crystal; symmetry; method; computed bandgap [eV]
HfTi2; P6/mmm, hexagonal; HSE06 hybrid DFT; 0.00